Computed values

Crystal & Symmetry & System & Method & Remark & Result & experimental value \\
\hline
MoNbS2Se2 & P-6m2, no. 187 & - & GFN1-xTB (tight binding) & doubtful: it relaxed to a cell whose proportions differ from the given one's by over 8% & average volume per atom 18 Å³ per atom & - \\
SrGeTeS6 & P312, no. 149 & - & HSE06@PBE & - & theoretical band gap 0.9 eV & - \\
anatase titanium dioxide & - & - & PBEsol & - & lowest Γ-point phonon frequency excluding acoustic modes (imaginary reported as negative) 139.4 cm^-1; average high-frequency dielectric constant 6.716; orientationally averaged refractive index in the long-wavelength limit 2.591; birefringence Δn (ne − no) -0.113 & electronic permittivity = 6.25 (anatase, at 600 nm), refractive index = 2.5 (anatase, rounded value), size of the birefringence = 0.073 (anatase, at 589 nm) \\
nickel tungstate & P2/c, no. 13 & - & r²SCAN & - & magnetic moment per atom 0.3 μ_B/atom & - \\
Mg2CdZnS4 & P3m1 & - & r²SCAN & doubtful: it includes the strain energy of another functional's geometry & formation energy -1.3 eV per atom & - \\
AlZnLuC2 & P-4m2, no. 115 & - & PBE & - & reciprocal of the direction-averaged inverse hole effective mass 0.573 mₑ & - \\
LaPt2GeSn & Pmm2, no. 25 & +3% uniaxial strain parallel to [001] & PBEsol & - & a 4.408 Å; b 4.412 Å; lattice parameter c 10.65 Å; ρ_calc 11.54 g/cm^3; mean distance to the closest neighbouring atom 2.712 Å; shortest Ge–neighbor distance in the first coordination shell 2.465 Å & - \\
cristobalite-type boron phosphate & I-4, no. 82 & ε_biax = -3% in the (001) plane & PBE & without LO-TO splitting & maximum zone-center phonon frequency (no LO-TO splitting) 1080 cm^-1 & - \\
distrontium cuprate & Immm, no. 71 & uniaxial ε_[010] = +1.5%, ε⊥ = 0 & revTPSS & - & N(E) within ~0.2 eV of EF 0.118 states/eV per atom & - \\
TaHfSe2Te2 & Cm, no. 8 & - & r2SCAN+D3(BJ) & - & formation energy -0.9 eV per atom & - \\
defect chalcopyrite zinc indium selenide & - & - & HSE06@PBE & - & theoretical direct gap Eg,dir 1.800 eV & smallest direct gap = 1.82 eV (thiogallate, 300 K, optical) \\
TiPdRuSi6 & P3m1, no. 156 & - & MACE-MPA-0 (machine-learned potential) & - & average volume per atom 16 Å³ per atom & - \\
Ge2SiN4 & R3m & -1.5% biaxial strain in the (0001) plane & PBE0@PBE & - & theoretical band gap 3.8 eV & - \\
alpha-V2O5 & Pmmn & at 5 GPa & PBE & - & enthalpy relative to the I4/mmm phase -254.3 meV/atom & - \\
Nb4Ta3ZrN8 & P3m1, no. 156 & - & PET-OMAD-S (machine-learned potential) & - & lowest Γ-point phonon frequency excluding acoustic modes (imaginary reported as negative) 56.36 cm^-1 & - \\
Fe3Co2Pd & P4/mmm & - & PBEsol & - & ρ_calc 9.167 g/cm^3; mean distance to the closest neighbouring atom 2.462 Å; a 2.722 Å; lattice parameter c 9.577 Å; ⟨dNN⟩ (Pd site, 14-fold coordination) 2.772 Å & - \\